Calculated properties

HSE06 hybrid DFT gives orthorhombic MgSr₂P₂ [Ibam] a calculated minimum direct band gap of 1.97 eV and a calculated band gap with SOC of 1.97 eV.

r2SCAN+rVV10 gives triclinic C₁₃H₁₈N₂O₇ [P1] a pressure coefficient of the band gap dE_g/dP of -7.5 meV/GPa, a calculated ∂E_g/∂(ln V) of 0.11 eV, a calculated direct band gap deformation potential ∂E_g,dir/∂ln V of -0.05 eV and a bulk modulus of elasticity of 14.6 GPa.

r2SCAN+U+rVV10 gives tetragonal CoLi₂I₄ [I4̄2m] an E_hull of 12 meV atom⁻¹, a theoretical density of 4.02 g/cc and a formation energy per atom including spin-orbit coupling of -0.871 eV/atom.

r2SCAN+U+rVV10 gives monoclinic MoKCl₆ [Cm] an E_hull of 30 meV atom⁻¹ and a theoretical density of 2.57 g/cc.

r2SCAN meta-GGA predicts that alpha-NaFeO2-type SrHfN2 [R-3m] has an electric field gradient V_zz at Sr of -11.9 ×10²¹ V/m², an EFG asymmetry parameter η at the Sr site of 0.00, an absolute value of eQV_zz/h at the strontium nucleus of 88.0 MHz, a highest Sr NQR frequency of 14.7 MHz, an electric field gradient V_zz at Hf of 9.71 ×10²¹ V/m² and an EFG asymmetry parameter η at the Hf site of 0.00.

r2SCAN+rVV10 gives Ba2SrThSe7 [Imm2] an effective mass of electrons along the crystallographic a axis of 0.14 m_0 and an effective mass of electrons along the crystallographic c axis of 1.3 m_0.

r2SCAN+U gives KFeCr2O8 [P-3] a total magnetic moment per atom of 0.00 μ_B/atom.

r2SCAN meta-GGA predicts that orthorhombic NaO₂ [Pbca] has an effective mass of electrons along the crystallographic c axis of 1.5 m_0, an effective mass of electrons along the crystallographic a axis of 2.9 m_0 and an electron effective mass along [010] of 7.2 m_0.

r2SCAN+U+rVV10 gives Na3Li3MnBr8 [R-3m] a Mn 3d electron count per atom (filled states) of 5.2, an occupied Mn 3d band centre relative to the VBM of -3.14 eV, a Br 4p electron count per atom (filled states) of 5.7 and an occupied Br 4p band centre relative to the VBM of -1.88 eV.

r2SCAN meta-GGA gives AmZn5 [P6/mmm] an Am-site μ_spin magnitude (incl. SOC) of 6.20 Bohr magnetons.

r2SCAN+rVV10 predicts that C10H6Cl4CuF2N2 [P-1] has a DOS effective mass m_d* of the conduction band of 20 m_0, an effective DOS N_c (T = 300 K) of 2.2e+21 cm^-3, a spacing of the two lowest conduction bands in the spin channel of the CBM of 1.31 eV, a hole effective mass of 33 m_0, a hole density-of-states effective mass of 12 m_0 and a hole effective density of states (Nv) at room temperature of 1e+21 cm^-3.

r2SCAN meta-GGA predicts that tetragonal Zn₈Ag₄La [I4/mmm] has a formation enthalpy of -0.11 eV/atom.